orthorhombic Sc$_{2}$YN$_{3}$ (Immm), (010) face, 9.3-Å-thick slab by PBE -> ionization potential 3.29 eV
WC-type TaC (P-6m2), (11-20) surface, 4.5 Å film by LDA -> workfunction 4.33 eV; vs lab value: TaC (Fm-3m): work function 3.93 eV (298 K)